Computed values

Pt(CH2CHCH2)2 adsorbed on Si-terminated PtSi(011) (axes b < a < c) by RPBE//rev-vdW-DF2 (remark: the same calculation in rev-vdW-DF2 missed its lab check) → surface binding energy of the adsorbate, E$_b$ (negative if bound) -2.41 eV, formation energy E$_f$ with respect to solid platinum and gaseous CH$_4$ and H$_2$ 5.37 eV
gaseous BCl3(thf), name: trichloro(tetrahydrofuran)boron by r²SCAN-D4//ωB97X-D3(BJ) (remark: not checked against measurements) → vertical ionization potential 9.59 eV, adiabatic ionisation energy 9.36 eV, adiabatic electron affinity (AEA) for forming the rearranged anion 1.81 eV, vertical photodetachment energy of the anion in its rearranged form 4.41 eV
α-cristobalite SiO2(101) with 4.9 single silanols per nm², band of the O-H stretch of OH bonded to Si (the lower in wavenumber of 2 such; one mode per cell) at the reacting site after the step O-Hf(C5H5)(NMe2)2* → O-HfH(C5H5)(NMe2)* + MeN=CH2 (earlier: HfCp(NMe2)3 binds at O-H and loses NMe2 as HNMe2), 1.6 nm² cell by PBEsol (remark: not checked against measurements; the product may have lower forms) → absolute IR intensity A per cell (E-field perpendicular to the surface) 19 km/mol
gaseous GaH(OiPr), name: hydrido(isopropoxo)gallium by binary-encounter-Bethe (BEB) theory on Hartree-Fock orbitals with an ωB97M-V threshold (remark: not checked against measurements) → total electron-impact ionization cross section at 50 eV 11.8 Å², total electron-impact ionization cross section at 70 eV 12.7 Å², total electron-impact ionization cross section at 100 eV 12.5 Å², total electron-impact ionization cross section at 200 eV 10.2 Å², total electron-impact ionization cross section at 500 eV 6.23 Å², total electron-impact ionization cross section at 1000 eV 3.88 Å²